Compound; Space group; Case; Method; Remark; Result
Fe–Hf pair (neutral atoms, isolated); -; b = 0 trajectory on the lowest electronic state found, as a function of relative translational energy; scalar-relativistic Hartree-Fock; "not checked against measurements; lacks spin-orbit coupling, which matters here"; "r_min at 10 eV 1.610 Å; r_min at 30 eV 1.304 Å; r_min at 100 eV 1.046 Å"
AlAs; F-43m; interstitial Cu at the intrinsic stacking fault on (111), charge +1; PBEsol on r2SCAN geometries; not checked against measurements; "minimum segregation energy over sites in the planar fault, for the side of the polar fault on which the defect has the lower energy, negative if bound to the fault 0.123 eV; dopant segregation energy at the most favorable site near the fault, taken from the side of the polar fault with the lower dopant energy, negative values meaning segregation is favored -0.005 eV"
CH3CH2CH2CH2 adsorbed on Ru/Si-terminated CsCl-type RuSi(110); -; -; rev-vdW-DF2; this method missed its lab check; ΔE_form (ref. CH4(g) and H2(g)) 2.24 eV
isolated slab with 12 metal-atom layers built from bulk ferroelectric Pca21 HfO2 in the (011) orientation; -; polar axis [001], adsorbed species: OH⁻ (positive face) and H⁺ (negative face), 1 each per 37 Å²; r2SCAN on r2SCAN+rVV10 geometries; "not checked against measurements; sensitive to the arrangement of H"; ΔE_vac (P+ surface minus P− surface) 1.50 eV
a-InGaZnO (In:Ga:Zn = 3:1:1); -; "In atom (bonded to 7 O; 3.96 Å from the defect) at an O vacancy holding two H (charge 0; as two H on metals; the missing O was bonded to 2 In and 2 Zn; nearest metals Zn at 1.9 Å, In at 2.2 Å, Zn at 2.5 Å, In at 2.5 Å and Zn at 3.0 Å)"; r2SCAN meta-GGA; "such values missed their lab check, which had only other elements; a learned potential made the glass; the sign means little, as η is near 1"; "¹¹⁵In quadrupolar coupling constant C_Q 146 MHz; quadrupolar asymmetry parameter η_Q 0.95"
adsorbed CH3CH2I on Ru(0001); -; -; RPBE//rev-vdW-DF2; the same calculation in rev-vdW-DF2 missed its lab check; "ΔE_ads (negative for stable adsorption) -0.44 eV; E_form (ref. CH4(g), HI(g), H2(g)) 1.02 eV"
a-InGaZnO (In:Ga:Zn = 1:1:4); -; "H that isn't a hydroxyl's at an O vacancy holding one H (charge 0; with one electron trapped on metals)"; LAK on r2SCAN geometries; "not checked against measurements; a learned potential made the glass; such forms are almost never the stable ones; some sites may ionize in a larger cell"; "mean ¹H Fermi contact hyperfine coupling across 4 sites 55 MHz; lowest isotropic hyperfine constant of ¹H across 4 sites 5 MHz; maximum isotropic ¹H hyperfine coupling constant over 4 sites 113 MHz; standard deviation (1σ) of the ¹H isotropic hyperfine coupling constant over 4 sites 50 MHz"
a-InGaZnO (In:Ga:Zn = 1:3:6); -; "O atom (neighbours Ga at 1.85 Å (which has 4 O), Zn at 2.07 Å (5 O), In at 2.26 Å (5 O), Zn at 2.41 Å (4 O); 2.43 Å from the defect) at an O vacancy (charge +1; the missing O was bonded to 1 Ga and 2 Zn; nearest metals Zn at 1.6 Å, Ga at 1.8 Å, Zn at 2.4 Å, Zn at 2.6 Å and Ga at 2.8 Å)"; r2SCAN meta-GGA; "not checked against measurements; a learned potential made the glass; this form is never the stable one in HSE06"; "oxygen-17 isotropic hyperfine coupling (HFC) -52.8 MHz; smallest-magnitude principal component of the oxygen-17 hyperfine interaction -37.5 MHz; ¹⁷O hyperfine principal value (intermediate in magnitude) -37.5 MHz; largest-magnitude ¹⁷O A-tensor principal component -83.2 MHz"
OH-terminated amorphous SiO2 (4.1 OH nm⁻²); -; benzoic acid adsorbed, slab cell with a surface area of 1.45 nm²; transition-state theory on optB88-vdW//r2SCAN+rVV10; "not checked against measurements; one patch of a glass that a learned potential made; the slab has a lower form"; "activation energy of non-dissociative desorption at 250 °C (Arrhenius) 1.53 eV; log10 of the molecular desorption rate constant in s⁻¹ at 150 °C 1.0; log10 of the molecular desorption rate constant in s⁻¹ at 250 °C 4.5; log10 of the molecular desorption rate constant in s⁻¹ at 350 °C 6.8; log10 of the molecular desorption rate constant in s⁻¹ at 450 °C 8.5"
Rh(111) (clean surface); -; Br atom (bonded to H, and to Rh of the surface) of intact adsorbed HBr, adsorbate coverage of 1.01 per nm²; PBEsol ΔSCF on r2SCAN+rVV10 geometries; at best metastable, as a reacted form is lower; binding energy E_b of the bromine 3d5/2 level with respect to the Fermi energy after calibration to one experimental line 70.43 eV
hydroxylated (0001) surface of hexagonal La2O3 with 10.0 OH groups per nm²; -; inhibitor layer of butanethiol (bound by BuSH + OH* → C4H9S* + H2O), slab cell with a surface area of 1.20 nm²; HSE06-D3(BJ)//r2SCAN+rVV10; "r2SCAN+rVV10 missed its lab check on layers' densities and losses; the slab has a lower form"; areal density at saturation (limit: no sites left, or further molecules bound more than 1.0 eV less strongly than the first) 5.8 molecules per nm²
HfSe2 bilayer with antiparallel layers shifting laterally from AbC AcB to AbC BaC stacking order; -; vertical pressure P_z = 4 GPa, site labels in bottom-up order, uppercase anions; rev-vdW-DF2; "not checked against measurements; sensitive to the choice of valence shells"; "energy barrier for interlayer sliding 37.09 meV per unit cell; interlayer sliding barrier per unit area 3.071 meV Å⁻²; maximum lateral force per unit area during interlayer sliding 713 MPa"
the gas-phase ion-pair formation e⁻ + In(NMe2)2 → In(NMe2)⁺ + NMe2⁻ + e⁻; -; -; CCSD(T)//ωB97X-D3(BJ); not checked against measurements; thermochemical threshold at 0 K 7.08 eV
gas-phase protolysis Al(CH3CH(CH3)O)(CH3)2 + HCl → Al(CH3)2Cl + CH3CH(CH3)OH; -; -; PBE0-D3(BJ)//ωB97X-D3(BJ); -; enthalpy of reaction at 298 K -32.4 kJ/mol
interstitial Na atom in amorphous SiOC with 9% C and no H; -; charge q = +1, average of all cells; HSE06 on r2SCAN geometries; "not checked against measurements; the glass is a bond-switching model"; ΔE‡ for 10 Å migration from the lowest-energy site 0.57 eV
non-crystalline Al2O3; -; reaction Al-O + NH3 → Al-NH2 + H-O of one molecule with one Al-O bond, single reaction site picked for a low TS: breaking bond 1.88 Å, first shell of attacked Al 5 O, first shell of leaving O 3 Al, angles to the bond at leaving atom 94° and 131°; r2SCAN on r2SCAN+rVV10 geometries; "not checked against measurements; a learned potential made the glass; other bonds change too; the search is unsure in glasses with a metal"; energy of the pre-reaction complex relative to the gas-phase molecule and the bare glass -0.53 eV
wurtzite GaN with Zn on 12.5% of the cation sites and compensating vacancies on 4.17% of the N sites; -; stress-free, one quasi-random Ga42Zn6N46 cell, lowest unconstrained path found for polarization reversal in 48 formula units; DFT (PBEsol); not checked against measurements; barrier height for polarization switching 97.9 meV per formula unit
a-InZnO (In:Zn = 1:3); -; "Zn atom (neighbours O at 1.98, 2.06, 2.08 and 2.32 Å; H at 1.71 Å; nearest metal Zn at 2.82 Å; 1.71 Å from the defect) at interstitial H (charge -1; as H on metal; nearest metals Zn at 1.7 Å, Zn at 1.8 Å, In at 2.7 Å, Zn at 2.7 Å and Zn at 2.9 Å)"; LAK ΔSCF on r2SCAN geometries; "not checked against measurements; a learned potential made the glass; usually not the lowest form at this charge; without the cell's charged background, about 0.2 eV higher per unit of positive charge"; zinc 2p core-level binding energy minus its mean value in the film without defects 0.10 eV
a-InGaZnO (In:Ga:Zn = 2:1:3); -; "H atom (neighbours In at 1.84 Å (which has 4 O), In at 2.34 Å (5 O); nearest O at 2.51 and 2.78 Å) at an O vacancy holding one H (charge +1; as H on metal; the missing O was bonded to 2 In, 1 Ga and 1 Zn; nearest metals In at 2.1 Å, In at 2.3 Å, Ga at 2.3 Å, Zn at 3.0 Å and Zn at 3.4 Å)"; HSE06 on r2SCAN geometries; "such values missed their lab check, which had only other elements; a learned potential made the glass"; "NQCC C_Q for ²H 0.040 MHz; quadrupolar asymmetry parameter η_Q 0.21"
one carbon atom introduced into the amorphous Ta4N5 structure; -; in one cell, at the most stable site, with nearby atoms Ta 2.10, Ta 2.15, Ta 2.19, Ta 2.22, Ta 2.26 Å away; r2SCAN meta-GGA; a learned potential made the glass; "q_Bader(C) -1.64 e; C partial volume (approx.) 5.3 Å³; displacement of the most displaced host atom (Ta) 1.37 Å"
Fe2P-type Ni2P; -; -; RPBE//rev-vdW-DF2; not checked against measurements; formation energy from the elements (from solid Ni and black phosphorus) -0.46 eV atom⁻¹
fluorinated rutile TiO2(110) (5.2 terminal F/nm², 5.2 bridging F/nm²); -; etch step *TiF2 + HCl(g) → *TiF2-Cl + H (on 1 O) (HCl splitting its H-Cl bond), site with one Ti having initial d(Ti–O) = 1.86, 1.90, 1.90, 2.02 Å and d(Ti–F) = 1.97, 1.97 Å, cell area 1.15 nm²; r2SCAN+rVV10; "not checked against measurements; a surface atom is also pulled from its site; sensitive to the slab's thickness; the surface is metastable, as it has a lower form"; ΔE from the separated reactants to the product 0.75 eV
a-InGaZnO (In:Ga:Zn = 2:1:1); -; O atom (bonded to 1 Ga and 2 Zn at 1.81 to 1.98 Å), defect-free, melt-quenched sample 3; LAK on r2SCAN geometries; "such values missed their lab check; a learned potential made the glass; the sign means little, as η is near 1"; C_Q(¹⁷O) -3.96 MHz
AuAl2; Fm-3m, no. 225; V_Au–N complex, N neighboring 4 Al, incl. Au vacancy formation, μ_N from NH3 with H2 as product, μ_Au from pure Au; PBEsol on rescaled r2SCAN geometries; not checked against measurements; "energy of solution ΔE_sol (ZPE not included) 3.16 eV; solution energy with zero-point vibrational energy (ZPVE) evaluated at the r2SCAN level 2.73 eV"